Calculated properties

cubic Ba2TiPdO6 (space group Fm-3m)
functional: DFT (PBEsol)
remark: doubtful
ε_∞ (isotropic average): 10.27
directionally averaged lattice thermal conductivity κ_L at 300 K: 6.055 W/m·K
lattice thermal conductivity (κ_xx + κ_yy + κ_zz)/3 at 300 K with one isotope per element: 6.089 W/m·K
polarization-averaged long-wavelength refractive index: 3.205

monoclinic AuInTe4 (space group C2/m), +3% (001) biaxial strain
functional: r2SCAN meta-GGA
remark: doubtful: the cell's symmetry or starting geometry may have kept it from a lower structure
volume: 29.8 Å³ per atom

monoclinic SrSb3 (space group C2/m)
functional: MACE-MPA-0 (machine-learned potential)
volume: 34.8 Å³ per atom

Sc2Sn (space group P63/mmc)
functional: SevenNet-l3i5 (machine-learned potential)
volume: 22.9 Å³ per atom